Simulation summary

a mean-field microkinetic model on optB88-vdW//rev-vdW-DF2 (worse than guessing on published processes) predicts that thermal ALD of Ir on Ir(111) using Ir(CH2CHCH2)(CO)3 and H2 (doses: 10 Pa for 2 s then 100 Pa for 10 s, with 5 s purges) (remark: this model missed its lab check; the model has no sink for the precursor's carbon, so any that stays limits growth; self-limited growth, with solid C favoured; growth that counts as self-limited may still rise with the dose) has a net growth per cycle of iridium at a deposition temperature of 200 °C of 4.6 atoms/nm².